First-principles data

Sb₂OS₂ (P4/nmm, no. 129)
functional: r2SCAN+rVV10 shifted to the HSE06 gap
computed absorption onset energy minus bandgap: 0.00 eV
direct absorption onset at α = 10 μm⁻¹: 0.52 eV
direct absorption coefficient at 589 nm: 63 per μm
theoretical maximum power conversion efficiency of a 0.5 μm thick solar cell from direct absorption: 13.0 %

La₂Pt₄GeP₃ (P-4m2, no. 115)
functional: r²SCAN
germanium 4s occupation number per atom: 1.4
mean energy of the filled germanium 4s states measured from the Fermi level: -8.94 eV
germanium 4p occupation number per atom: 2.7
mean energy of the filled germanium 4p states measured from the Fermi level: -4.02 eV
phosphorus 3p occupation number per atom: 3.5
mean energy of the filled phosphorus 3p states measured from the Fermi level: -4.73 eV

Mg3Rh4B2 (P2/m)
functional: r²SCAN
unscreened Drude ħω_p: 3.94 eV
minimum unscreened plasma energy over polarizations: 3.71 eV
lowest plasmon frequency: 15.29 eV
plasmonic figure of merit −ε′/ε″ at 633 nm: 0.02
solar-weighted absorptance of an optically thick sample: 43 %
VLT (10 nm film): 27 %

Rb₂Np₃O₈(TeO₃)₂ (P-1, no. 2)
functional: r2SCAN+U
rubidium 4p occupation number per atom: 6.0
rubidium 4p band centre (filled states only, valence band top at zero): -8.73 eV
neptunium 6d occupation number per atom: 1.6
neptunium 6d band centre (filled states only, valence band top at zero): -3.39 eV
neptunium 5f occupation number per atom: 3.6
neptunium 5f band centre (filled states only, valence band top at zero): -1.51 eV